Calculated properties

- an extra Cr atom in hydrogenated amorphous silicon nitride (SiN:H) with 20% H, charge +2, mean over cells' lowest sites: DFT (r2SCAN) (remark: this method missed its lab check; the glass is a bond-switching model; the guest binds to a flaw of the glass in some cells) distance from Cr to its nearest atom 1.98 Å